GGA-PBEsol predicts that Ga substituting for Si in SrZnSi in P63/mmc (1 in 8) has a density of states N(E) averaged over approximately EF ± 0.4 eV of 0.344 states/eV per atom. OFR2 predicts that the neutral O interstitial (O_i) in tetragonal Pt2RuTa in P4/mmm, #123 (periodic cell with 32 atoms) has a density of states N(E) averaged over approximately EF ± 0.4 eV of 0.584 states/eV per atom. GGA-PBEsol predicts that tetragonal Mo2NbTi in P4/mmm, #123 has a density of states N(E) averaged over approximately EF ± 0.4 eV of 1.132 states/eV per atom. MN15-L gives substitutional O on the N site (O_N) (next to 1 Hf, 1 Ti and 4 Zr) in tetragonal TiZr3HfN5 in I4mm, #107 (20% O substitution) a density of states N(E) averaged over approximately EF ± 0.4 eV of 0.349 states/eV per atom. GGA-PBEsol gives substitutional Zn on the Cu site (Zn_Cu) in monoclinic Cu2Au4Sr3 in C2/m, #12 (1 of 6 replaced) a density of states N(E) averaged over approximately EF ± 0.4 eV of 0.405 states/eV per atom. r²SCAN predicts that a neutral vacant Mo site (Va_Mo) (site 2 of 3) in triclinic Mo3Ta3Hf2C8 in P1, #1 (periodic cell with 32 atoms) has a density of states N(E) averaged over approximately EF ± 0.4 eV of 0.284 states/eV per atom. SCAN+rVV10 gives monoclinic Sn2Mg5 in C2/c, #15 a density of states N(E) averaged over approximately EF ± 0.4 eV of 0.368 states/eV per atom. HSE06 predicts that ScMnFeCoC in Pmmm has a density of states N(E) averaged over approximately EF ± 0.4 eV of 0.374 states/eV per atom, a spin polarization around the Fermi energy of -12.40 % and a largest local spin magnetic moment μ_spin of 3.080 Bohr magnetons. LDA gives orthorhombic Sc3Te4 in Pbam, #55 a density of states N(E) averaged over approximately EF ± 0.4 eV of 0.432 states/eV per atom. r²SCAN predicts that a neutral vacant Zr site (Va_Zr) (14-fold site) in trigonal Bi2FeZr6 in P31m, #157 (periodic cell with 27 atoms) has a density of states N(E) averaged over approximately EF ± 0.4 eV of 0.845 states/eV per atom. optPBE-vdW predicts that Li substituting for Ag in hcp Ag in P63/mmc (2.78% Li) has a density of states N(E) averaged over approximately EF ± 0.4 eV of 0.277 states/eV per atom. GGA-PBEsol predicts that a neutral Zr-on-In antisite defect (Zr_In) in tetragonal In2Cu3PdZr2 in P-4m2, #115 (periodic cell with 32 atoms) has a density of states N(E) averaged over approximately EF ± 0.4 eV of 0.413 states/eV per atom. HSE06 predicts that a neutral Al-on-Cu antisite (site 2 of 2) in TiCu6Al6 in C2/m (26-atom cell) has a density of states N(E) averaged over approximately EF ± 0.4 eV of 0.230 states/eV per atom. HSE06 predicts that Ni2Ge in P63/mmc (remark: doubtful: the cells may be in different spin or electronic states, so their differences needn't come from the stated change) has a density of states N(E) averaged over approximately EF ± 0.4 eV of 0.387 states/eV per atom. LAK predicts that MoAsP in P1 has a density of states N(E) averaged over approximately EF ± 0.4 eV of 0.175 states/eV per atom. AM05 predicts that tetragonal Cu2Zr3Y in P4mm, #99 has a density of states N(E) averaged over approximately EF ± 0.4 eV of 0.898 states/eV per atom. AM05 gives substitutional K on the Sr site (K_Sr) in tetragonal CoRuSrAs2 in I-4m2, #119 (1 of 5 replaced) a density of states N(E) averaged over approximately EF ± 0.4 eV of 0.430 states/eV per atom. HSE06 predicts that Bi substituting for Se in AgInSe2 in R-3m (7.14% Bi) has a density of states N(E) averaged over approximately EF ± 0.4 eV of 0.263 states/eV per atom. r2SCAN+SOC predicts that tetragonal GaPt5As in P4/mmm, #123 has a density of states N(E) averaged over approximately EF ± 0.4 eV of 0.232 states/eV per atom. GGA-PBEsol gives a neutral Sc-on-Pd antisite defect (Sc_Pd) in rhombohedral PdPt2RhSc4 in R-3m, #166 (periodic cell with 32 atoms) a density of states N(E) averaged over approximately EF ± 0.4 eV of 0.768 states/eV per atom. r²SCAN gives orthorhombic AlAu5Pd6 in Immm, #71 a density of states N(E) averaged over approximately EF ± 0.4 eV of 0.350 states/eV per atom. v2-sregTM predicts that monoclinic NiCo2Fe5 in Pm, #6 has a density of states N(E) averaged over approximately EF ± 0.4 eV of 0.754 states/eV per atom, a spin polarization around the Fermi energy of -54.46 % and a largest local spin magnetic moment μ_spin of 2.647 Bohr magnetons. vdW-DF2 gives Cd substituting for Ga in LaPdGaAl in R3m (1 in 8) a density of states N(E) averaged over approximately EF ± 0.4 eV of 0.739 states/eV per atom. HSE06 predicts that Ni substituting for Rh (next to 4 Mg, 6 Rh and 4 Ti) in MgTi2Rh3 in P4/mmm (1 in 12) has a density of states N(E) averaged over approximately EF ± 0.4 eV of 0.473 states/eV per atom. SCAN gives α-Sn in Fd-3m a density of states N(E) averaged over approximately EF ± 0.4 eV of 0.095 states/eV per atom. LDA gives tetragonal Mo2TaB2 in P4/mbm, #127 a density of states N(E) averaged over approximately EF ± 0.4 eV of 0.470 states/eV per atom. LDA gives substitutional Nb on the W site (Nb_W) in tetragonal VWO4 in P-421m, #113 (25% Nb substitution) a density of states N(E) averaged over approximately EF ± 0.4 eV of 0.563 states/eV per atom, a spin polarization around the Fermi energy of 29.42 % and a largest local spin magnetic moment μ_spin of 1.819 Bohr magnetons. LDA (VWN) gives substitutional Hf on the Mo site (Hf_Mo) (next to 2 Mo and 6 V) in rhombohedral Mo4V3 in R-3, #148 (1 of 16 replaced) a density of states N(E) averaged over approximately EF ± 0.4 eV of 0.836 states/eV per atom. r2SCAN+SOC predicts that tetragonal SnAg4Au4 in I4/mmm, #139 has a density of states N(E) averaged over approximately EF ± 0.4 eV of 0.277 states/eV per atom. SOGGA predicts that Pd8AuSn2 in C2/m has a density of states N(E) averaged over approximately EF ± 0.4 eV of 0.516 states/eV per atom. LDA predicts that Mg substituting for In (4-fold site) in In2Ga2N3As in R3m (1 in 8) has a density of states N(E) averaged over approximately EF ± 0.4 eV of 0.068 states/eV per atom. GGA-PBEsol predicts that tetragonal Al2Cu9Ge in P4/mmm, #123 has a density of states N(E) averaged over approximately EF ± 0.4 eV of 0.299 states/eV per atom.